formula	symmetry	functional	volume [Å^3/atom]
Sc6AlSn	P4/mmm	r2SCAN-L	22.1